Simulation summary

Formula; Symmetry; Functional; abs. cross section per particle volume (small sphere in water, 400–700 nm) [μm²/μm³]; abs. cross section per particle volume (small sphere in water, 700–1350 nm) [μm²/μm³]
Ca₂Ni₃ZnSi₄; P4̄m2; DFT (r2SCAN); 26; 5.9
NbPt₈Ga₂; C2/m; DFT (r2SCAN); 9.9; 3.8
Ba₂Rh₃PtSn₄; P4̄m2; DFT (r2SCAN); 29; 6.7
ordered Ta₀.₅Nb₀.₅Si₂; C2/m; DFT (r2SCAN); 10; 6.3